DFT results

Within r²SCAN+SOC, ordered Hg<sub>0.25</sub>Cd<sub>0.75</sub>S in P-43m, No. 215 (remark: The undoped crystal's own electrons and holes change the coefficient by 10 μV/K or more up to 10¹⁸ per cm³ at 900 K, and the second set's often at heavier doping and lower temperature too. Those values hang on the gap, and on giving electrons and holes the same relaxation time. r2SCAN usually makes a gap too narrow. HSE06 gives these bands a gap of 1.65 eV) is found to have an intrinsic conductivity per unit relaxation time (σ/τ) at T = 600 K of 0.00018 ×10¹⁸ per Ω m s and an intrinsic conductivity per unit relaxation time (σ/τ) at T = 900 K of 0.011 ×10¹⁸ per Ω m s.

Ta2FePdSn2 in I-42d was studied in DFT (r2SCAN), where its total (electronic + ionic) dielectric constant equals 33.

Mobile holes (h⁺) in WMgSr<sub>2</sub>O<sub>6</sub> in Fm-3m, No. 225 was studied in r²SCAN+SOC, where its Seebeck coefficient (1e+18 cm⁻³ doping, 900 K) equals 847 uV/K, its Seebeck coefficient (1e+19 cm⁻³ doping, 900 K) equals 649 uV/K, its Seebeck coefficient (1e+20 cm⁻³ doping, 900 K) equals 451 uV/K and its Seebeck coefficient (1e+21 cm⁻³ doping, 900 K) equals 253 uV/K.

Electrons as charge carriers in La<sub>2</sub>O<sub>2</sub>Te in I4/mmm, No. 139 was studied in r²SCAN+SOC, where its Seebeck coefficient (1e+18 cm⁻³ doping, 900 K) equals -823 uV/K, its Seebeck coefficient (1e+19 cm⁻³ doping, 900 K) equals -625 uV/K, its Seebeck coefficient (1e+20 cm⁻³ doping, 900 K) equals -426 uV/K and its Seebeck coefficient (1e+21 cm⁻³ doping, 900 K) equals -228 uV/K.

Within r²SCAN+rVV10, NpAgCsS<sub>3</sub> in Cmcm, No. 63 (at T = 300 K) is found to have a median velocity of phonons carrying heat along the best-conducting direction of 1.3 km/s and a median τ of heat-carrying phonons along the κ<sub>max</sub> direction of 14 ps.

RuBa<sub>3</sub>NaO<sub>6</sub> in R-3c, No. 167 (at T = 600 K) was studied in DFT (r2SCAN), where its median mean free path of heat carriers equals 18 nm, its κ-weighted median phonon speed equals 2.6 km/s and its median phonon lifetime (heat-carrying modes) equals 6.2 ps.

Within r²SCAN+SOC, Cu3AsO4 in I-42m (remark: The undoped crystal's own electrons and holes change the coefficient by 10 μV/K or more up to 10²¹ per cm³ at 300 K, up to 10²¹ at 600 K and up to 10²¹ at 900 K, and the second set's often at heavier doping and lower temperature too. Those values, of which some even have their sign reversed, hang on the overlap, and on giving electrons and holes the same relaxation time. r2SCAN can close a real gap. HSE06 gives these bands a gap of 0.39 eV) is found to have an intrinsic conductivity per unit relaxation time (σ/τ) at T = 300 K of 18 ×10¹⁸ per Ω m s, an intrinsic conductivity per unit relaxation time (σ/τ) at T = 600 K of 27 ×10¹⁸ per Ω m s and an intrinsic conductivity per unit relaxation time (σ/τ) at T = 900 K of 37 ×10¹⁸ per Ω m s.

Within DFT (r2SCAN), Ta<sub>2</sub>Mg<sub>3</sub>O<sub>8</sub> in Cmce, No. 64 is found to have an optical permittivity ε<sub>opt</sub> of 3.29, an ionic permittivity of 4.52, a refractive index n of 1.81, an optical anisotropy Δn of 0.010, a below-bandgap Fresnel reflectance of 0.084 and an electronic contribution to the polarizability of 16.1 Å³ per formula unit.